Calculated properties

formula & space group & system & theory & remark & average electron effective mass [m₀] \\
\hline
Cs2MgSnTe4 & I-42m & - & PBEsol & - & 0.41 \\
Cd2MgSTe2 & No. 156 & - & SG4 & - & 0.11 \\
ordered Sb2SSe0.5Te1.5 & No. 8 & atomically thin sheet, number of layers: 1 & LDA & - & 0.12 \\
ordered LiTa2.5Nb0.5O8 & No. 7 & - & r2SCAN+rVV10 & doubtful & 2.11 \\
Be6Mn8Si6O24SeS & P23 & - & r2SCAN & not the ground state; doubtful: two programs disagree under PBEsol & 0.41 \\
ordered Cs0.5Rb0.5PbBr3 & No. 123 & - & HSE06 & - & 0.22 \\
Sn3Ge5Se8 & Cm & - & rev-vdW-DF2 & - & 0.22 \\
VNbZr2O8F2 & No. 8 & - & r2SCAN & doubtful & 1.92 \\